Simulation summary

| Crystal | Case | Functional | Remark | Quadrupole coupling C_Q of ¹⁷O [MHz] |
|---|---|---|---|---|
| InGaZnO4 (amorphous, low density, 4.75 g/cm³) | O atom (bonded to 3 In and 1 Zn; 3.66 Å from the defect) at an O vacancy holding two H (charge +2; as one H on metal and a hydroxyl; the missing O was bonded to 1 In, 1 Ga and 1 Zn; nearest metals Ga at 1.8 Å, In at 2.1 Å, Zn at 2.6 Å, Ga at 3.1 Å and Zn at 3.8 Å) | LAK on r2SCAN geometries | such values missed their lab check; a learned potential made the glass; the sign means little, as η is near 1 | 2.44 |